Mg_In-H complex near the amorphous Al2O3/bixbyite In2O3(001) interface, depth into In2O3 (bixbyite) from interface 1: 3.8 Å
functional: TASK
remark: one site in one model; shallow levels aren't counted
stable charge across the gap of bixbyite In2O3: 0.00 e